Calculated properties

Ga(OH)2 → Ga(OH) + OH (gas phase) / B2GP-PLYP-D3(BJ)//ωB97X-D3(BJ) (remark: not checked against measurements) / bond strength (BDE, 0 K) 2.16 eV
gas-phase dissociation Ga(NMe3) → Ga + NMe3 / PBE0-D3(BJ)//ωB97X-D3(BJ) (remark: not checked against measurements) / bond strength (BDE, 0 K) 0.55 eV
F atom loss from gaseous SnF2Cl2 to form SnFCl2 / ωB97M-V//ωB97X-D3(BJ) (remark: not checked against measurements) / bond strength (BDE, 0 K) 4.59 eV
RhCl2(OH) → RhCl2 + OH (gas phase) / PBE0-D3(BJ)//ωB97X-D3(BJ) (remark: not checked against measurements; a ground state's spin is unsure) / bond strength (BDE, 0 K) 2.10 eV
gas-phase dissociation WCp(CO)2 → WCp(CO) + CO / ωB97M-V//ωB97X-D3(BJ) (remark: not checked against measurements; a ground state's spin is unsure) / bond strength (BDE, 0 K) 2.35 eV
gas-phase dissociation SnMe2F2 → SnMeF2 + CH3 / B2GP-PLYP-D3(BJ)//ωB97X-D3(BJ) (remark: not checked against measurements) / bond strength (BDE, 0 K) 2.89 eV
Cl atom loss from gaseous GaCl2(OSiH3) to form GaCl(OSiH3) / CCSD(T)//ωB97X-D3(BJ) (remark: not checked against measurements) / bond strength (BDE, 0 K) 4.22 eV
Si(CF3)F → SiF + CF3 (gas phase) / ωB97M-V//ωB97X-D3(BJ) (remark: not checked against measurements) / bond strength (BDE, 0 K) 3.13 eV
Si(CF3)2 → Si(CF3) + CF3 (gas phase) / PBE0-D3(BJ)//ωB97X-D3(BJ) (remark: not checked against measurements) / bond strength (BDE, 0 K) 2.77 eV
F atom loss from gaseous CHF2Br to form CHFBr / B2GP-PLYP-D3(BJ)//ωB97X-D3(BJ) (remark: not checked against measurements) / bond strength (BDE, 0 K) 4.93 eV
the gas-phase dissociation WF5(NCO) → WF4(NCO) + F / B2GP-PLYP-D3(BJ)//ωB97X-D3(BJ) (remark: not checked against measurements) / bond strength (BDE, 0 K) 4.88 eV
gas-phase dissociation ZnMeBr → ZnMe + Br / B2GP-PLYP-D3(BJ)//ωB97X-D3(BJ) (remark: not checked against measurements) / bond strength (BDE, 0 K) 4.08 eV
GaH(NH2) → GaH + NH2 (gas phase) / PBE0-D3(BJ)//ωB97X-D3(BJ) (remark: not checked against measurements) / bond strength (BDE, 0 K) 2.19 eV
WF4(NH2) → WF4 + NH2 (gas phase) / PBE0-D3(BJ)//ωB97X-D3(BJ) (remark: not checked against measurements) / bond strength (BDE, 0 K) 3.71 eV
gas-phase dissociation Ir(EtCp)(C2H4) → Ir(C2H4) + EtCp / B2GP-PLYP-D3(BJ)//ωB97X-D3(BJ) (remark: not checked against measurements) / bond strength (BDE, 0 K) 4.20 eV
gas-phase dissociation GaMe2(acac) → GaMe2 + acac, acac: acetylacetonato / r²SCAN-D4//ωB97X-D3(BJ) (remark: not checked against measurements) / bond strength (BDE, 0 K) 4.61 eV